| Formula | Symmetry | Method | Remark | ΔH$_{mix}$ relative to BaSrHfS$_4$ (Cmmm) and PbSrHfS$_4$ (Cmmm) [meV per atom] |
|---|---|---|---|---|
| BaPbSr2Hf2S8 | Amm2 | vdW-DF3-opt2 | doubtful: it includes the strain energy of another functional's geometry | -2.437 |